DFT results

When substitutional magnesium on the scandium site in Ga₃RhSc₃Si₂ (P31m) (1 in 9) is calculated with MACE-MPA-0 (machine-learned potential), the substitution energy is 1.59 eV. We ran GGA-PBEsol on substitutional tantalum on the niobium site in NbCs₂Br₂I₄ (I4/mmm) (1 in 4) and found that its substitution energy is 0.11 eV. We ran SevenNet-l3i5 (machine-learned potential) on substitutional niobium on the zirconium site in Fe₃MoZr₂ (R3̄m) (1 in 12) and found that its substitution energy is 0.41 eV. We ran GGA-PBEsol on Lu substituting for Sc in ScRhCu4 (F-43m) (1 in 4) and found that its substitution energy is 0.01 eV.